Computed values

Q: What does PBEsol give for the neutral point defect Au_Cu (next to 4 Au and 8 Cu) in Cu3Au (space group Pmmm) (32-atom cell)?
A: The N(E) within ~0.4 eV of E_F is 0.294 states/eV per atom.

Task: estimate the r2SCAN result for CrNbB8 (space group C2/m).
Answer: N(E) within ~0.4 eV of E_F 0.222 states/eV per atom, VRH shear modulus G 217.9 GPa, Young's modulus (Voigt–Reuss–Hill average) 511.5 GPa, mixing energy relative to CrB4 and NbB4 in the Immm structure 56.12 meV/atom, ν_VRH 0.174 and polycrystalline longitudinal elastic wave velocity v_l 10.91 km s⁻¹

Q: What does rMS-RPBEl give for CuAgAuPd (space group P4mm)?
A: The N(E) within ~0.4 eV of E_F is 0.356 states/eV per atom.

Q: What does PBEsol give for Pd4MnTi3 (space group P4/mmm)?
A: The N(E) within ~0.4 eV of E_F is 0.692 states/eV per atom.

Q: What does PBEsol give for AlPd14Nb (space group P4/mmm)?
A: The N(E) within ~0.4 eV of E_F is 0.989 states/eV per atom.

Task: estimate the AM05 result for the neutral point defect V_Sn in SnAg6Sb (space group P4/mmm) (32-atom cell).
Answer: N(E) within ~0.4 eV of E_F 0.302 states/eV per atom

Task: estimate the LDA result for Ag8Ge (space group C2/m) (remark: doubtful).
Answer: N(E) within ~0.4 eV of E_F 0.266 states/eV per atom

Q: What does LDA give for SrTaIr2Al (space group I-4m2)?
A: The N(E) within ~0.4 eV of E_F is 0.747 states/eV per atom.

Task: estimate the BEEF-vdW result for the neutral point defect V_Fe in Ni2PtFe (space group P4/mmm) (32-atom cell).
Answer: N(E) within ~0.4 eV of E_F 0.866 states/eV per atom, spin polarisation near the Fermi level -52.80 %, total magnetic moment per cell 35.2 μ_B and largest on-site spin moment 3.058 μ_B

Task: estimate the HSE06 result for the neutral point defect V_Cu in CuYSi (space group P6_3/mmc) (24-atom cell).
Answer: N(E) within ~0.4 eV of E_F 0.255 states/eV per atom

Task: estimate the PBEsol result for the neutral point defect H_i in Ti5C3P2 (space group R-3m) (40-atom cell).
Answer: N(E) within ~0.4 eV of E_F 0.402 states/eV per atom

Task: estimate the optB88-vdW result for the neutral point defect V_Te in NbZrSe2Te2 (space group P2/m) (24-atom cell).
Answer: N(E) within ~0.4 eV of E_F 0.557 states/eV per atom

Q: What does PBEsol give for a neutral N vacancy (site 3 of 5) in Zr5V2C2N5 (space group P1) (28-atom cell) (remark: doubtful: the cells may differ in a second way, such as a distortion that only some of them made, so their differences needn't come from the stated change)?
A: The N(E) within ~0.4 eV of E_F is 0.382 states/eV per atom.

Task: estimate the HSE06 result for the point defect Ag_Mg in Ga2Cu3Mg (space group P6_3/mmc) (1 in 6).
Answer: N(E) within ~0.4 eV of E_F 0.225 states/eV per atom

Q: What does OFR2 give for the neutral point defect Al_Sn in Sn2AlY (space group P4/mmm) (32-atom cell)?
A: The N(E) within ~0.4 eV of E_F is 0.473 states/eV per atom.

Task: estimate the LDA (VWN) result for the neutral point defect V_Cu (site 4 of 5) in Cu7Ni (space group P2/m) (32-atom cell).
Answer: N(E) within ~0.4 eV of E_F 0.466 states/eV per atom

Task: estimate the PBEsol result for the point defect Sb_Si (4-fold site) in NiCoMo2Si2 (space group R3m) (1 in 8).
Answer: N(E) within ~0.4 eV of E_F 0.951 states/eV per atom

Q: What does r2SCAN+SOC give for a neutral Ge-on-Pt antisite in LaPt4Ge12 (space group Im-3) (34-atom cell)?
A: The N(E) within ~0.4 eV of E_F is 0.383 states/eV per atom.

Q: What does r2SCAN give for the neutral point defect V_Co (next to 8 Co) in Co5Fe3 (space group R-3m) (32-atom cell)?
A: The N(E) within ~0.4 eV of E_F is 0.553 states/eV per atom, the spin polarisation near the Fermi level is -49.95 %, the total magnetic moment per cell is 69.92 μ_B and the largest on-site spin moment is 3.075 μ_B.

Task: estimate the mBEEF result for the neutral point defect Mo_Nb (next to 4 Mo and 4 Nb) in MoVNb2 (space group F-43m) (32-atom cell).
Answer: N(E) within ~0.4 eV of E_F 1.129 states/eV per atom

Task: estimate the r2SCAN+SOC result for La2AuZn4Al3 (space group P-4m2).
Answer: N(E) within ~0.4 eV of E_F 0.450 states/eV per atom

Task: estimate the r2SCAN result for the neutral point defect Co_Si in Co7Ge2Si2 (space group P-6m2) (33-atom cell).
Answer: N(E) within ~0.4 eV of E_F 0.691 states/eV per atom, spin polarisation near the Fermi level -41.03 %, total magnetic moment per cell 23.05 μ_B and largest on-site spin moment 2.107 μ_B

Task: estimate the LDA result for C15 NbCr2 (space group Fd-3m).
Answer: N(E) within ~0.4 eV of E_F 1.164 states/eV per atom

Q: What does HSE06 give for the point defect Ge_Sb (4-fold site) in Ni4IrCa2Sb3 (space group C222) (1 in 9)?
A: The N(E) within ~0.4 eV of E_F is 0.605 states/eV per atom.

Task: estimate the r2SCAN result for Al2ZrHf3 (space group P-3m1).
Answer: N(E) within ~0.4 eV of E_F 0.806 states/eV per atom, VRH shear modulus G 64.99 GPa, Young's modulus (Voigt–Reuss–Hill average) 164.1 GPa, mixing energy relative to Zr2Al and Hf2Al in the P63/mmc structure 4.200 meV/atom, ν_VRH 0.263 and polycrystalline longitudinal elastic wave velocity v_l 4.622 km s⁻¹

Task: estimate the PBEsol result for the point defect Pt_Ir in Al4Cu2NiIr (space group Cmm2) (1 in 4).
Answer: N(E) within ~0.4 eV of E_F 0.277 states/eV per atom

Q: What does HSE06 give for HfCuSn (space group P63mc)?
A: The N(E) within ~0.4 eV of E_F is 0.278 states/eV per atom.

Q: What does N12 give for the neutral point defect O_i in IrTiP (space group Pnma) (24-atom cell)?
A: The N(E) within ~0.4 eV of E_F is 0.419 states/eV per atom.

Q: What does HISS give for La8AsTe4S3 (space group R-3m)?
A: The N(E) within ~0.4 eV of E_F is 0.336 states/eV per atom.

Q: What does PBEsol give for Ga substituting for Si (site 3 of 8) in Si8CGe7 (space group Pm) (1 in 16)?
A: The N(E) within ~0.4 eV of E_F is 0.151 states/eV per atom.

Q: What does PBEsol give for the neutral point defect V_S (next to 2 Fe, 1 Rh and 1 S) in RhFeS4 (space group P2_1/c) (24-atom cell)?
A: The N(E) within ~0.4 eV of E_F is 0.395 states/eV per atom.

Q: What does HSE06 give for Nb3Ta13 (space group Amm2)?
A: The N(E) within ~0.4 eV of E_F is 1.092 states/eV per atom.